rhombohedral ordered Cd₀.₅Zn₀.₅Te in R3m, rhombohedral; r2SCAN+rVV10; isochoric specific heat at 298 K 0.224 J/(g K)
fangite (AsS₄Tl₃); r2SCAN+rVV10; isochoric specific heat at 298 K 0.229 J/(g K)
Tb2Ti2O5S2 in I4/mmm; r2SCAN meta-GGA; isochoric specific heat at 298 K 0.399 J/(g K)
monoclinic BiInS in C2/m, monoclinic; r2SCAN+rVV10; isochoric specific heat at 298 K 0.200 J/(g K)
trigonal sodium fluorotitanate in P321, trigonal; r2SCAN meta-GGA; isochoric specific heat at 298 K 0.906 J/(g K)
rhombohedral Ba₂CoLa₂O₁₂Te₂ in R3̄, rhombohedral; r2SCAN+U; isochoric specific heat at 298 K 0.356 J/(g K)
orthorhombic CuMgScSe₃ in Cmcm, orthorhombic; r2SCAN meta-GGA; isochoric specific heat at 298 K 0.387 J/(g K)
Mn3PdO8 in R-3m; r2SCAN+U+rVV10; isochoric specific heat at 298 K 0.515 J/(g K)